Compound  Space group  System  Method  Remark  Specific surface energy [J m⁻²]
rock-salt hafnium(III) nitride  Fm-3m, cubic  (001) face, 9.0 Å thick film  PET-MAD-S 1.6 (machine-learned potential)  -  1.4
NiCuAl2  P4/mmm, tetragonal  (110) face, 4.1 Å thick film  GGA-PBEsol  doubtful: it includes the strain energy of another functional's geometry  1.5
NiAs-type titanium monosulphide  -  (10-10) face, 13.8 Å thick film  r²SCAN  -  1.2
ε-Cu3Sn  Pmmn, orthorhombic  (100) face, 8.5 Å thick film  GGA-PBEsol  -  1.1
CoSi2  P4/mmm  (110) surface, 5.7 Å film  GGA-PBEsol  -  1.4
Li3InGa  R3m, rhombohedral  (11-20) face, 6.9 Å thick film  GGA-PBE  -  0.7
antifluorite Li2Se  Fm-3m  (111) surface, 10.3 Å film  PBE+D3  -  0.5
HfZrO4 (hafnium zirconate)  P2_1/m, monoclinic  (010) face, 5.4 Å thick film  SevenNet-l3i5+D3(BJ) (machine-learned potential)  -  1.9
B3As2Sb  P3m1, trigonal  (11-20) face, 5.2 Å thick film  PET-OMAD-S+D3(BJ) (machine-learned potential)  -  1.8
SrCu2O3  Cmmm, orthorhombic  (100) face, 9.8 Å thick film  r²SCAN  -  1.0
TiNbC  P3m1  (11-20) surface, 7.6 Å film  PET-MAD-S 1.6 (machine-learned potential)  -  3.2
Pd2GeSi  Pmn2_1, orthorhombic  (100) face, 3.5 Å thick film  GGA-PBEsol  -  1.4
TaO2  I41/amd  (110) surface, 7.1 Å film  GGA-PBEsol  -  2.0
CoMn  Pm-3m, cubic  (110) face, 9.9 Å thick film  MEAM (force field)  -  1.8
ZrTiN2  R-3m  (11-20) surface, 9.3 Å film  GGA-PBEsol  -  2.8
Ca4AsSbO  I4mm, tetragonal  (100) face, 11.4 Å thick film  GGA-PBE  doubtful: it includes the strain energy of another functional's geometry  0.8
Ca2NH (dicalcium nitride hydride)  P-3m1, trigonal  (10-10) face, 6.0 Å thick film  DFT-LDA  doubtful: it includes the strain energy of another functional's geometry  0.6
GeSiN2O  P2_1, monoclinic  (001) face, 19.2 Å thick film  WC  doubtful: it includes the strain energy of another functional's geometry  1.6
Co3Ni2Si10  C2/m, monoclinic  (001) face, 8.0 Å thick film  GGA-PBEsol  -  2.1
LaMnSi2  Cmcm, orthorhombic  (001) face, 4.0 Å thick film  PET-OMat-S (machine-learned potential)  -  1.3
Ga2AlSbAs2  P3m1, trigonal  (11-20) face, 6.2 Å thick film  DFT-LDA  doubtful: it includes the strain energy of another functional's geometry  0.8
LiMnPO4 (lithium manganese(II) phosphate)  I-4, tetragonal  (100) face, 4.8 Å thick film  GGA-PBEsol  -  0.4
ZnBi  Pbca, orthorhombic  (010) face, 7.9 Å thick film  DFT-LDA  -  0.2
TaCu  P-6m2  (11-20) surface, 7.0 Å film  GGA-PBE  -  2.0
AuGaTe2  P3m1, trigonal  (11-20) face, 8.8 Å thick film  GGA-PBEsol  doubtful: it includes the strain energy of another functional's geometry  0.0
HfZrSiGe  Pmn2_1, orthorhombic  (100) face, 7.6 Å thick film  GGA-PBEsol  -  1.9
TiTaSi4  C2/m, monoclinic  (110) face, 10.3 Å thick film  PET-OMAD-S (machine-learned potential)  -  2.0
In2GaSb3  P3m1, trigonal  (11-20) face, 9.0 Å thick film  PET-OMat-S (machine-learned potential)  -  0.4
WSn2  P6222  (0001) surface, 12.5 Å film  GGA-PBEsol  -  1.1
W2MoGe2Si4  Fmm2  (100) surface, 9.2 Å film  r2SCAN+rVV10  doubtful: it includes the strain energy of another functional's geometry  2.5
BaFe2P2O8  P-1, triclinic  (100) face, 8.1 Å thick film  CHGNet 0.3.0 (machine-learned potential)  doubtful  0.3
ZnSnN2 (zinc tin nitride)  Pca2_1, orthorhombic  (100) face, 5.9 Å thick film  PBE+D3(BJ)  doubtful: it includes the strain energy of another functional's geometry  1.3